Q: What does BEEF-vdW give for W on the Co site in D019 MoCo3 (space group No. 194) (site fraction 1/18) (remark: doubtful: it includes the strain energy of another functional's geometry)?
A: The substitution energy E_sub is 1.1 eV.

Task: estimate the HSE06 result for Mg substituting for In (site 2 of 4) in In4AlAsSb4 (space group P1) (1 in 12) (remark: doubtful).
Answer: substitution energy E_sub 0.4 eV

Task: estimate the optB86b-vdW result for As on the Se site (3-fold site) in a sheet of Bi2Sb2Se3Te3 (site fraction 1/6) (remark: doubtful: it includes the strain energy of another functional's geometry).
Answer: substitution energy E_sub 1.3 eV

Task: estimate the MACE-MPA-0 (machine-learned potential) result for Sb on the Sc site in NiAs-type ScTe (site fraction 1/18).
Answer: substitution energy E_sub 3.2 eV